Calculated properties

formula; case; functional; remark; result
bare cubic TaN(100), distorted; acetylacetone (enol) adsorbed, 1.54 nm² cell, gas at 10 Pa; transition-state theory on rev-vdW-DF2//r2SCAN+rVV10; "not checked against measurements; a structure isn't fully relaxed; its electronic state is in doubt; the ideal slab's distortion is peculiar to this cell"; log10 of the equilibrium fractional coverage by the intact molecule at 250 °C, ignoring reactions 0.0
dried non-crystalline SiO2 featuring exposed, strained Si sites and free OH groups at an areal density of 1.4 nm⁻²; bis(ethylbenzene)molybdenum adsorbed, 10 Pa gas pressure, 1.45 nm² cell; transition-state theory on r2SCAN+rVV10; "not checked against measurements; one patch of a glass that a learned potential made; the slab has a lower form"; log10 of the equilibrium fractional coverage by the intact molecule at 250 °C, ignoring reactions -6.1
amorphous HfO2 surface with an OH density of 6.7 nm⁻²; "ZrCl4 adsorbed on a full inhibitor layer of (dimethylamino)trimethylsilane (bound by SiMe3(NMe2) + H* → SiC3H9* + C2H7N; 2.5 per nm²), less one molecule per cell,, 10 Pa gas pressure, 1.19 nm² cell"; transition-state theory on rev-vdW-DF2//r2SCAN+rVV10; "not checked against measurements; one patch of a glass that a learned potential made; with estimated vibrations"; log10 of the equilibrium fractional coverage by the intact molecule at 250 °C, ignoring reactions 0.0
clean TiN(100); "dicobalt hexacarbonyl tert-butylacetylene adsorbed on a full inhibitor layer of butanethiol (bound by BuSH → C4H9S* + ½ H2; 5.6 per nm²), 10 Pa gas pressure, 1.78 nm² cell"; transition-state theory on r2SCAN+rVV10; "not checked against measurements; its electronic state is in doubt; the reference layer relaxed to a lower form; with estimated vibrations"; log10 of the equilibrium fractional coverage by the intact molecule at 250 °C, ignoring reactions -10.2
bare (110) face of tungsten; "MoCl5 adsorbed on a full inhibitor layer of FC6H4NH2 (bound by FC6H4NH2 → C6H5NF* + ½ H2; 2.7 per nm²), 10 Pa gas pressure, 1.48 nm² cell"; transition-state theory on r2SCAN+rVV10; "not checked against measurements; each molecule is taken to wait as the bound ion; it binds more strongly between the inhibitors; the adsorbed precursor is ionized, so this holds only at about one per cell; with estimated vibrations"; log10 of the equilibrium fractional coverage by the intact molecule at 400 °C, ignoring reactions -0.4
amorphous MoO3 with 4.1 OH per nm² (a model of molybdenum's native oxide); "MoO2Cl2 adsorbed on a full inhibitor layer of ethanol (bound by EtOH + OH* → C2H5O* + H2O; 3.4 per nm²), 1.46 nm² cell, gas at 10 Pa"; transition-state theory on rev-vdW-DF2//r2SCAN+rVV10; "not checked against measurements; one patch of a glass that a learned potential made; with estimated vibrations"; log10 of the equilibrium fractional coverage by the intact molecule at 400 °C, ignoring reactions -9.4
bare (0001) face of ruthenium; "trihydrido(trimethylamine)aluminium adsorbed on a full inhibitor layer of (dimethylamino)trimethylsilane (bound by SiMe3(NMe2) → SiC5H14N* + ½ H2; 1.9 per nm²), less one molecule per cell,, 10 Pa gas pressure, 1.57 nm² cell"; transition-state theory on r2SCAN+rVV10; "not checked against measurements; with estimated vibrations"; log10 of the equilibrium fractional coverage by the intact molecule at 250 °C, ignoring reactions 0.0
bare (111) face of copper; bis(ethylbenzene)molybdenum adsorbed, 10 Pa gas pressure, 1.48 nm² cell; transition-state theory on optB88-vdW//r2SCAN+rVV10; "not checked against measurements; a structure isn't fully relaxed; crowded by its periodic images; the adsorbed molecule is an ion"; log10 of the equilibrium fractional coverage by the intact molecule at 250 °C, ignoring reactions -0.1
amorphous Al2O3 surface with an OH density of 7.2 nm⁻²; "bis(acetylacetonato)dioxomolybdenum adsorbed on a full inhibitor layer of acetylacetone (enol) (bound by Hacac + OH* → C5H7O2* + H2O; 3.6 per nm²), 10 Pa gas pressure, 1.11 nm² cell"; transition-state theory on optB88-vdW//r2SCAN+rVV10; "not checked against measurements; crowded by its periodic images; one patch of a glass that a learned potential made; the slab has a lower form; with estimated vibrations"; log10 of the equilibrium fractional coverage by the intact molecule at 250 °C, ignoring reactions -5.4